compound	case	functional	a_iso(¹⁷O) [MHz]	anisotropic ¹⁷O hyperfine coupling constant b (A∥ = a + 2b) [MHz]	quadrupolar coupling constant χ of oxygen-17 [MHz]	atomic spin population (Voronoi partitioning) [electrons]
alpha-quartz SiO2	Ge incorporated on the Si sublattice complexed with the O self-interstitial, charge -1, spin 1/2, about C1 symmetry, nucleus: O with 1 Si at 1.60 Å and 1 Ge at 1.76 Å, 2.65 Å from the atom with the most spin	DD-PBE0 on HSE06 geometries	7.42	0.41	-6.59	-0.005